Computed values

According to r2SCAN, ordered InP0.5As0.25Sb0.25 (No. 115) has a stiffness matrix element C33 of 83.89 GPa, a stiffness matrix element C44 of 37.03 GPa, a Poisson's ratio (Hill) of 0.287, a Vickers hardness (empirical model) of 4.392 GPa, a longitudinal wave speed c_L in a polycrystal of 4.320 km/s and a v_t (polycrystal) of 2.363 km/s.
At the PET-OMAD-S (machine-learned potential) level, Hg1 Li4 N2 (No. 166) shows a lowest optical phonon frequency at Γ (imaginary shown as negative) of 159.6 1/cm, an orientation-averaged phonon thermal conductivity at room temperature of 5.263 W/m-K, a κ_L (⊥ c, 300 K) of 4.325 W/m-K, a c-axis lattice thermal conductivity at room temperature of 7.138 W/m-K and an orientation-averaged phonon thermal conductivity at room temperature for isotopically pure material of 5.317 W/m-K.